Calculated properties

Formula	Symmetry	Functional	Density [g/cm³]	Energy above competing phases [meV/atom]	Cohesive energy [eV/atom]	States at Fermi level [per eV per atom]
orthorhombic BaCd	Cmcm	r2SCAN+rVV10	5.31	36	2.08	0.82
Y6Ni2Pt	Immm	DFT-r2SCAN	6.52	35	4.88	0.73